DFT results

## Pd5Si2 (C2/c)
r2SCAN meta-GGA results
remark: metallic, and in good metals electrons carry most of the heat
electron thermal conductivity ke at room temperature (WF law): 26 W/(m·K)
K/G: 4.99
longitudinal elastic wave velocity (vl): 4.70 km s⁻¹
S-wave velocity VS: 1.87 km s⁻¹
vm: 2.12 km s⁻¹
TD: 258 K
minimum lattice thermal conductivity: 0.78 W/(m·K)

## Ti3Ni2Rh (P2/m)
r2SCAN meta-GGA results
400–700 nm absorption cross section per volume of a sphere in water in the small-particle limit: 11 μm²/μm³
700–1350 nm absorption cross section per volume of a sphere in water in the small-particle limit: 5.4 μm²/μm³

## NbTiY2Si2 (#115)
r2SCAN meta-GGA results
electric field gradient (EFG) Vzz at niobium nuclei: -3.07 ×10²¹ V/m²
quadrupole asymmetry parameter for niobium: 0.00
absolute value of eQV_zz/h at the niobium nucleus: 23.8 MHz
highest nuclear quadrupole resonance frequency of niobium: 3.96 MHz
electric field gradient (EFG) Vzz at silicon nuclei: 0.25 ×10²¹ V/m²
quadrupole asymmetry parameter for silicon: 0.77

## ZrLi4S4 (#12)
HSE06 hybrid DFT results
theoretical min. direct gap: 2.10 eV
theoretical electronic band gap Eg with SOC included: 2.10 eV